Within GGA-PBEsol, Al_{Sn} (site 2 of 3) in ordered Sn0.1875Ge0.75Si0.0625 in P3m1, #156 (1-in-9 replacement) is found to have a calculated gap between filled and empty levels of 0.000 eV. Neutral Vac_{Ba} (6-fold site) in NiBa3N2O in P4/mmm, #123 (28-site supercell) was studied in r2SCAN+rVV10, where its calculated gap between filled and empty levels equals 0.000 eV. Neutral Li_{i} in FeLa2LiO6 in R-3, #148 (40-site supercell) was studied in HSE (remark: not the ground state), where its calculated gap between filled and empty levels equals 1.900 eV, its net spin moment of the cell equals 11 μB and its largest spin moment on one atom equals 2.793 μB. Neutral Vac_{Al} (site 1 of 6) in Al6P3As2Sb in Cm, #8 (36-site supercell) was studied in HSE, where its calculated gap between filled and empty levels equals 0.432 eV, its net spin moment of the cell equals 1 μB and its largest spin moment on one atom equals 0.133 μB.